DFT results

At the r²SCAN+SOC level, TaNbNi₁₄ (No. 123) shows a MAE density of 0.36 MJ/m³, a magneto-crystalline anisotropy energy E_MCA of 0.10 meV per magnetic atom, a magnetic anisotropy field HK of 2.9 T, a magnetic hardness parameter of 2.16 and a theoretical limit of the magnetic energy product (BH)_max of 19 kJ/m³. At the r²SCAN+SOC level, Hf2Mn3Si (C2/m) shows a MAE density of 3.56 MJ/m³, a magneto-crystalline anisotropy energy E_MCA of 0.67 meV per magnetic atom, a magnetic anisotropy field HK of 43 T, a magnetic hardness parameter of 10.14 and a theoretical limit of the magnetic energy product (BH)_max of 9 kJ/m³. According to r²SCAN+SOC, LaCo₂Al₂B (No. 123) has a MAE density of 0.046 MJ/m³ and a magneto-crystalline anisotropy energy E_MCA of 0.013 meV per magnetic atom. At the r²SCAN+SOC level, Nb2VFe3 (R-3m) shows a MAE density of -0.87 MJ/m³ and a magneto-crystalline anisotropy energy E_MCA of -0.15 meV per magnetic atom.